Simulation summary

compound  symmetry  functional  near-Fermi-level density of states (DOS, window half-width ≈ 0.2 eV) [states/eV per atom]  mean Fermi velocity ⟨vF⟩ [10⁵ m/s]
Zr2ZnN  R-3m  LDA (VWN)  0.602  3.287